First-principles data

freestanding (111)-oriented Hf0.5Zr0.5O2 thin film 6 cation layers thick, cut from the ferroelectric orthorhombic Pca2_1 phase, c polar axis, Hf and Zr ordered in alternate planes, 1×2 lateral cell, 2 pairs of OH⁻ (positive face) and H⁺ (negative face), 2 Y at Hf sites plus 1 O vacancy per 91 Å² cell, dopants in the surface cation layer of the positive face | r²SCAN+rVV10 (remark: this method missed its lab check; includes a lasting rearrangement of the host) | E_seg(Y) relative to the slab's central layers (negative means segregation is preferred) -1.753 eV per Y